With DFT (LDA), we obtain for a (110) thin film of K2SiF6 (about 12 Å thick) an E_vac − E_VBM of 8.62 eV. With HSE06@PBE, we obtain for a nanosheet of Sn2Ge2S3Te (Pm, No. 6) (1 layer) (remark: doubtful) an E_vac − E_VBM of 4.71 eV. With DFT (LDA), we obtain for Zn2SSe(010) surface (Pmc2_1, No. 26) (13.7 Å film) an E_vac − E_VBM of 5.97 eV. Calculations on a (001) thin film of Sr2PdO3 (about 13 Å thick) with HSE06@PBE yield an E_vac − E_VBM of 4.14 eV. Calculations on the (100) face of stishovite (SiO2) (P4_2/mnm, No. 136) (10.6 Å film) with DFT (PBE) yield an E_vac − E_VBM of 8.55 eV. Experimentally, SiO2 (amorphous) has an ionisation energy of 9.4 eV. Calculations on A-type Sc2O3(0001) surface (11.1 Å film) with DFT (PBEsol) yield an E_vac − E_VBM of 7.05 eV. Calculations on cryolite-type Na3ScCl6(010) surface (7.2 Å film) with DFT (PBE) yield an E_vac − E_VBM of 7.03 eV. Calculations on GaAl2As2P(010) surface (Cm, No. 8) (10.0 Å film) with AM05 yield an E_vac − E_VBM of 5.24 eV. Calculations on a nanosheet of MgSn2O3 (C2/m, No. 12) (1 layer) with r2SCAN+rVV10 yield an E_vac − E_VBM of 5.16 eV. With DFT (PBEsol), we obtain for wurtzite InN(10-10) surface (P6_3mc, No. 186) (9.3 Å film) an E_vac − E_VBM of 5.28 eV. Calculations on GeSi5(100) surface (I-4m2, No. 119) (7.8 Å film, hydrogen-capped) with DFT (PBEsol) yield an E_vac − E_VBM of 4.66 eV. Calculations on a sheet of Bi2Te3 (R-3m) (3 layers) with hybrid DFT (HSE06) yield an E_vac − E_VBM of 5.15 eV. As measured, Bi2Te3 (R-3m) has an ionisation energy of 5.3 eV (photoemission threshold). With rev-vdW-DF2, we obtain for a nanosheet of ZrSe3 (P2_1/m, No. 11) (1 layer) an E_vac − E_VBM of 5.44 eV. With DFT (PBE), we obtain for Ge2N2O(010) surface (Cmc2_1, No. 36) (8.8 Å film) an E_vac − E_VBM of 6.58 eV. With DFT (PBEsol), we obtain for a nanosheet of Bi2Br3Cl3 (remark: doubtful) an E_vac − E_VBM of 7.40 eV. Calculations on the (110) surface of 3C-SiC (F-43m) (9.2 Å film, hydrogen-capped) with DFT (PBEsol) yield an E_vac − E_VBM of 5.07 eV. With PBE+D3(BJ), we obtain for a nanosheet of HfZrSe4 (P2_1/m, No. 11) (2 layers) an E_vac − E_VBM of 5.46 eV. With PBE+D3, we obtain for a sheet of Sb2S3 (R-3m) (1 layer) an E_vac − E_VBM of 5.89 eV. Calculations on BaZnO2(10-10) surface (P3_121, No. 152) (17.0 Å film) with DFT (LDA) yield an E_vac − E_VBM of 4.54 eV. With DFT (PBE), we obtain for Cu2CdTiS4(100) surface (I-42m, No. 121) (8.2 Å film) an E_vac − E_VBM of 6.07 eV. Calculations on SnWO4(110) surface (I4_1md, No. 109) (9.5 Å film) with r2SCAN+D3(BJ) (remark: doubtful: the cells may differ in a second way, such as a distortion that only some of them made, so their differences needn't come from the stated change) yield an E_vac − E_VBM of 6.30 eV. With HSE06@PBE, we obtain for the (10-10) surface of InAlS3 (P63/mmc) (10.2 Å film) an E_vac − E_VBM of 6.37 eV. Calculations on a nanosheet of ZnPS3 (C2/m, No. 12) (2 layers) with BLYP+D3 yield an E_vac − E_VBM of 5.73 eV. With r2SCAN+rVV10, we obtain for a nanosheet of InSe (R3m, No. 160) (1 layer) an E_vac − E_VBM of 6.32 eV.